{"compound": "Th₂Co₁₅Br₂", "space_group": "P3̄", "method": "r2SCAN", "density [g/cm³]": 7.99, "energy above competing phases [meV/atom]": 89, "cohesive energy [eV/atom]": 4.72, "states at Fermi level [per eV per atom]": 0.50}
{"compound": "NaMgFeAs₂", "space_group": "P3m1", "method": "r2SCAN", "density [g/cm³]": 3.81, "energy above competing phases [meV/atom]": 107, "cohesive energy [eV/atom]": 3.05}
{"compound": "tetragonal perovskite strontium hafnate(110)", "method": "r2SCAN", "ionisation energy by the slab's functional [eV]": 5.33, "electron affinity by the slab's functional [eV]": 0.63}
{"compound": "Ba₃Fe₂O₅F₂", "space_group": "I4/mmm", "method": "r2SCAN", "largest atomic moment [μB]": 3.61, "magnetisation [T]": 0.00, "lead of parallel spins over the best other order [meV per magnetic atom]": -373}
{"compound": "full-Heusler Fe₂TiSn", "method": "r2SCAN", "density [g/cm³]": 8.01, "energy above competing phases [meV/atom]": 69, "cohesive energy [eV/atom]": 4.43, "states at Fermi level [per eV per atom]": 0.55}
{"compound": "full-Heusler Co₂FeAl", "method": "r2SCAN", "strain at the best simple match to MgAl2O4(001) that keeps its symmetry [%]": 1.0}
{"compound": "wurtzite lithium fluoride", "method": "r2SCAN", "magnetic moment [μB per atom]": 0.00}
{"compound": "VMn", "space_group": "Pm3̄m", "method": "PBEsol", "formation energy [eV per atom]": -0.29}